Calculated properties

According to optPBE-vdW, ScTaPd₆ [P4/mmm] has a density of states within about 0.4 eV of the Fermi level of 0.506 states/eV per atom.

At the HSE level, CuAgCdSiSe₂Te₂ [Aem2] shows a theoretical band gap of 1.07 eV.

At the BEEF-vdW level, Rh₃NiGa₂ [P3̄m1] (remark: doubtful: it includes the strain energy of another functional's geometry) shows a formation energy of -0.47 eV/atom.

When GeO2 (amorphous) is measured, the Poisson's ratio is 0.192 and the Debye temperature is 309 K (low-temperature limit). When GeO2 (amorphous, glass) is measured, the Young's modulus is 43.3 GPa. When GeO2 (amorphous, vitreous) is measured, the shear modulus is 18.1 GPa (298 K). When GeO2 (rutile, P42/mnm) is measured, the longitudinal speed of sound is 8.56 km/s (293 K, Hill average of single-crystal elastic constants, ultrasonic pulse) and the transverse speed of sound is 4.9 km/s (298 K). According to PET-OMAD-S (machine-learned potential), α-PbO2-type GeO2 [Pbcn] has a shear modulus (Hill average) of 131.6 GPa, a Young's modulus (Hill average) of 332.9 GPa, a Poisson's ratio (Hill average) of 0.265, a longitudinal speed of sound in a polycrystal of 8.091 km/s, a transverse speed of sound in a polycrystal of 4.578 km/s and an elastic Debye temperature of 722.8 K.

At the r²SCAN+D3(BJ) level, Sc4S4TeSe [C2/m] shows a hole mass (harmonic mean over directions) of 0.350 m_e.

At the PBEsol0 level, CdMoF₆ [R3̄] (+1.6% biaxial strain parallel to (0001)) shows a theoretical band gap of 2.97 eV.

At the LDA level, SrCoCdGa2 [P4/mmm] (on the lattice of SrCoZnGa2) shows a theoretical band gap of 0.00 eV.

At the OFR2 level, K₂TeAt₆ [I4/m] (remark: doubtful: it includes the strain energy of another functional's geometry) shows a formation energy of -0.86 eV/atom.

At the HLE17 level, Cd₃GeO₄ [P1] shows a hole mass (harmonic mean over directions) of 0.745 m_e and a median energy of the optical transitions of 5.284 eV.

According to GGA-PBEsol, gadolinium cuprate [I4/mmm] (-2.4% [100] uniaxial strain, lateral dimensions fixed) has a density of states within about 0.2 eV of the Fermi level of 0.108 states/eV per atom, a spin polarisation near the Fermi level of 11.61 %, a largest spin moment on one atom of 6.770 μB, an energy relative to the unstrained cell of 7.447 meV/atom and a uniaxial stress, positive in tension of -7.660 GPa.

According to optPBE-vdW, ZrIrCuIn [F-43m] has a volume of 17.5 Å³/atom.

At the r²SCAN level, Ti₈Ge [I4/mmm] (uniaxially strained by +1% along [110]) shows a mean transverse strain of -0.387 %.

According to LDA, carbon ditelluride [Pbcn] (+1.6% biaxial strain parallel to (001)) (remark: doubtful) has a hole mass (harmonic mean over directions) of 0.528 m_e.

According to HSE, Nb₅Cu₂ [I4/mmm] has a density of states within about 0.2 eV of the Fermi level of 0.705 states/eV per atom.

At the PET-OMat-S (machine-learned potential) level, TaTiW₂ [P4₂/mmc] shows a shear modulus (Hill average) of 36.60 GPa, a Young's modulus (Hill average) of 103.6 GPa, a highest zone-centre vibration of the computed cell of 248.3 cm⁻¹, an energy relative to the Fm-3m order of 5.333 meV/atom, a Poisson's ratio (Hill average) of 0.415 and a longitudinal speed of sound in a polycrystal of 4.107 km/s.

At the SevenNet-0 (machine-learned potential) level, MgAl2TiO6 [P-3m1] (remark: without LO-TO splitting) shows a highest zone-center phonon of 900 cm-1.